Simulation summary

| compound | space group | case | theory | result |
|---|---|---|---|---|
| TiSi2 | Fddd | Cr on Si's site | optB86b-vdW on r2SCAN geometries | Cr site moment, m(Cr) 1.26 μB |
| MoP | P-6m2 | vacancy-mediated migration of Cr, substituting for Mo, as a complex with a vacant Mo site | optB86b-vdW on r2SCAN geometries | transition-state chromium magnetic moment 0 μB |
| Mo$_2$C | Pbcn | Cr$_{Mo}$ | RPBE on r2SCAN geometries | Cr site moment, m(Cr) 1.16 μB |
| HfN | Fm-3m | Cr$_{Hf}$ | RPBE on r2SCAN geometries | Cr site moment, m(Cr) 2.87 μB |
| Ti$_5$Si$_3$ | P6$_3$/mcm | vacancy-mediated migration of Cr, substituting for Ti, as a complex with a vacant Ti site | optB86b-vdW on r2SCAN geometries | transition-state chromium magnetic moment 2.47 μB |